According to r2SCAN meta-GGA, trigonal ScAl₃SiC₄ (P3m1, no. 156) has a modulus of rigidity of 149 GPa and an elastic modulus (E) of 351 GPa.

According to r2SCAN meta-GGA, the (110) surface of Nb2O5 (Pmmn) has a surface energy of 0.7 J/m^2.